DFT results

| formula | space group | system | theory | Hubbard parameter U of the frontier d bands in the constrained random-phase approximation [eV] | constrained-RPA Hund's rule coupling in the frontier d manifold [eV] | U/W for the frontier d manifold in the constrained random-phase approximation | interionic electron-transfer cost normalised to the hopping-induced spread of the orbitals |
|---|---|---|---|---|---|---|---|
| LaTiRuO6 | P312 | bands: r2scan | constrained RPA (on r²SCAN's bands without spin) | 2.5 | 0.23 | 3.01 | 4.35 |